Computed values

PBE predicts that Pu2C3-type cerium sesquicarbide has a ρ_calc of 7.06 g cm⁻³, a ΔE vs. competing phases of -71 meV/atom, a cohesive energy of 6.72 eV per atom and a DOS at E_F of 0.95 per eV per atom. As measured, it has a density of 6.969 g/cm³ (X-ray density).
r2SCAN predicts that Ba3Rh(CN)3 (space group P63/m) has a ρ_calc of 4.55 g cm⁻³ and a cohesive energy of 5.62 eV per atom.
r²SCAN+rVV10 gives KCuHgI4 (space group I-4) a ρ_calc of 5.23 g cm⁻³, a ΔE vs. competing phases of 24 meV/atom and a cohesive energy of 2.32 eV per atom.
r2SCAN predicts that rhombohedral K₂Sr(SeO₄)₂ (space group R-3m, #166) has a ρ_calc of 3.82 g cm⁻³, a ΔE vs. competing phases of -15 meV/atom and a cohesive energy of 4.11 eV per atom.
r²SCAN+rVV10 predicts that AsSI (space group C2/m) has a ρ_calc of 4.68 g cm⁻³, a ΔE vs. competing phases of 25 meV/atom and a cohesive energy of 2.71 eV per atom.
r²SCAN+U+rVV10 gives orthorhombic CuVBr₃ (space group Cmcm, #63) a ρ_calc of 4.61 g cm⁻³.
PBE predicts that monoclinic lead metasilicate (space group P2₁/c, #14) has a ρ_calc of 5.54 g cm⁻³, a ΔE vs. competing phases of 16 meV/atom and a cohesive energy of 5.52 eV per atom. In the lab, PbSiO3 (P2/c) shows a density of 6.49 g/cm³ (crystalline).
r2SCAN gives monoclinic silver(II) fluoride (space group C2, #5) a ρ_calc of 5.63 g cm⁻³ and a cohesive energy of 2.82 eV per atom. Measurements on AgF2 (Pbca) find a density of 5.942 g/cm³ (293 K).